Calculated properties

Formula; Symmetry; lab value; Theory; Enthalpy of formation [eV atom⁻¹]
CaSc2O4 (calcium scandium oxide); Cmce; -; HSE06; -3.32
PbSiO3 (lead(II) metasilicate); R-3; PbSiO3 (alamosite, P2/c): formation enthalpy -273.83 kcal/mol; HSE06+D3; -2.19
CuTbOSe; P4/nmm; -; r2SCAN; -2.21
Rh4TaMg3; Pmmm; -; r2SCAN; -0.63
CoCrSi; Pnma; -; r2SCAN; -0.38
Sn5AuAs4; I4/mmm; -; r2SCAN+rVV10; -0.08
CdO; Pm-3m; CdO (monteponite, Fm-3m): formation enthalpy -61.7 kcal/mol (298 K); r2SCAN; -0.83
As2TeS2; R-3m; -; r2SCAN+rVV10; 0.04